Cu2HgGeSe2S2 (Fmm2) / r2SCAN + SOC (remark: The undoped crystal's own electrons and holes change the coefficient by 10 μV/K or more up to 10¹⁸ per cm³ at 300 K, up to 10¹⁹ at 600 K and up to 10²⁰ at 900 K, and the second set's often at heavier doping and lower temperature too. Those values, of which some even have their sign reversed, hang on the gap, and on giving electrons and holes the same relaxation time. r2SCAN usually makes a gap too narrow. HSE06 gives these bands a gap of 0.81 eV) / intrinsic thermopower at 300 K with a scattering rate proportional to the density of states -304 μV K⁻¹ / intrinsic thermopower at 600 K with a scattering rate proportional to the density of states -141 μV K⁻¹ / intrinsic thermopower at 900 K with a scattering rate proportional to the density of states -93 μV K⁻¹